Computed values

GGA-PBEsol gives Sr6RhSb2 (space group P-62m) a theoretical E_g of 0.00 eV.
r²SCAN predicts that ordered Zn0.625Cd0.375S0.25Se0.5Te0.25 (space group Cm) has a theoretical E_g of 0.90 eV.
HSE12s predicts that inverse perovskite PbBa3O has a theoretical E_g of 0.00 eV.
HSE03 gives Zn8Ag3Sc (space group P3m1) a theoretical E_g of 0.00 eV.
HSE06 gives Ga4RhSc5(110) (space group P4/mmm) (film thickness 7.0 Å) a theoretical E_g of 0.00 eV.
optB88-vdW predicts that TiNi5 (space group F-43m) has a theoretical E_g of 0.00 eV.
HSE06 predicts that SnSi8C(11-20) (space group R3m) (film thickness 3.8 Å) has a theoretical E_g of 1.17 eV.
GGA-PBEsol predicts that Ni3Co(11-20) (space group R-3m) (film thickness 3.7 Å) has a theoretical E_g of 0.00 eV.
HISS predicts that PbLaSbO6 (space group P312) has a theoretical E_g of 4.65 eV.
r2SCAN+D3(BJ)-ATM predicts that Zn2ZrSc(010) (space group Cmcm) (film thickness 9.3 Å) has a theoretical E_g of 0.00 eV.
HSE06 predicts that GaCaLiF6(11-20) (space group P312) (film thickness 5.1 Å) has a theoretical E_g of 7.58 eV.
BLYP predicts that AgPd(11-20) (space group P-6m2) (film thickness 8.4 Å) has a theoretical E_g of 0.00 eV.
HSE06 predicts that Hg2CdTe3(010) (space group Cc) (film thickness 6.9 Å) has a theoretical E_g of 1.62 eV.
HISS predicts that the (010) surface of FeCo5 (space group Cmmm) (21.0 Å film) has a theoretical E_g of 0.00 eV.
N12-SX predicts that Ir2Si (space group Pnma) has a theoretical E_g of 0.00 eV.
GGA-PBEsol predicts that AuPd2RhSc4 (space group R-3m) has a theoretical E_g of 0.00 eV.
GGA-PBEsol gives PtNbSi(010) (space group Pnma) (film thickness 9.5 Å) a theoretical E_g of 0.00 eV.
HISS gives Pt3CoFe4(100) (space group I4/mmm) (film thickness 9.4 Å) a theoretical E_g of 0.00 eV.
HSE03+SOC predicts that an ultrathin sheet of Al2MgSe4 (space group R-3m) (number of layers: 2) has a theoretical E_g of 1.89 eV.
HSE06 predicts that the (11-20) surface of ScCo2ZnGe2 (space group P-3m1) (7.9 Å film) has a theoretical E_g of 0.00 eV.
LDA predicts that the (110) surface of IrCoGe2 (space group Fm-3m) (8.5 Å film) has a theoretical E_g of 0.00 eV.
mBEEF gives ordered Cs0.5Rb0.5Ag3S2 (space group C2/m) a theoretical E_g of 2.61 eV.
r²SCAN gives Hf2CN (space group I41/amd) a theoretical E_g of 0.00 eV.
PBEsol0 predicts that Bi3Mg4K2Rb2Sb (space group I4mm) has a theoretical E_g of 1.67 eV.